DFT results

Crystal & Symmetry & Method & Remark & net magnetization [Bohr magnetons per atom] \\
\hline
PbTl2F4 & I4/mmm, #139 & DFT (PBE) & - & 0.00 \\
Cr5Ag2Li2O10 & P-3m1, #164 & r2SCAN+U & the magnetic order is undecided & 0.42 \\
BeLiBO3 & P-1, #2 & DFT (PBE) & - & 0.00 \\
CoMg5O6 & C2/m, #12 & r2SCAN+U & - & 0.00 \\
La2BaS4 & Cc, #9 & DFT (r2SCAN) & - & 0.00 \\
NaAgC2O6 & I4/m, #87 & DFT (r2SCAN) & - & 0.00 \\
ferric orthophosphate & Cmcm, #63 & r2SCAN+U & - & 0.00 \\
Rb3BP2 & C2/c, #15 & DFT (r2SCAN) & - & 0.00 \\
PtZrH & P4/nmm, #129 & DFT (PBEsol) & - & 0.00 \\
MgCaP2Se6 & R3, #146 & HSE06+D3 & - & 0.00 \\
KTiCl3 & C2/m & r2SCAN+U+rVV10 & - & 0.00 \\
OsReLuSi2 & I-4m2, #119 & DFT (r2SCAN) & - & 0.14 \\
Re2WB & Pnma, #62 & DFT (PBE) & - & 0.00 \\
OsCrLa2O6 & P21/c, #14 & DFT (r2SCAN) & - & 0.20 \\
ZnCa2N2 & I4/mmm, #139 & r2SCAN+rVV10 & - & 0.00 \\
AuKSe2 & P4/mbm, #127 & DFT (r2SCAN) & - & 0.00 \\